Compound	System	Method	Remark	Direct multiphonon capture cross-section at 300 K (electron capture at charge +1) [cm²]	Direct multiphonon capture cross-section at 150 K (electron capture at charge +1) [cm²]	Direct multiphonon capture cross-section at 450 K (electron capture at charge +1) [cm²]	Direct multiphonon capture coefficient at 300 K (electron capture at charge +1) [cm³/s]	Activation energy of the capture cross-section near 300 K (electron capture at charge +1) [eV]
4H-silicon carbide	hydrogen–oxygen defect pair (H_i–O_C), C site with quasi-cubic stacking, spin magnetic moments of 0 μB in the +1 charge state and 1 μB in the 0 charge state, with the +1 state in a metastable atomic configuration	HSE06 + one-dimensional multiphonon theory	the carrier changes its orbital on the way; from an extrapolated curve; near or past the s-wave limit, so it only shows fast capture; such values missed their lab check badly, and real capture can be far faster	9.8e-14	2e-13	6.4e-14	1.9e-06	-0.03